Simulation summary

According to PBE, the (110) YScN2 surface [P4/mmm] (slab thickness = 4.7 Å) has an ionization energy of 2.84 eV.

At the r2SCAN+rVV10 level, a 2D form of TiSnS4 [P2/m] (2 layers thick) shows an ionization energy of 6.75 eV.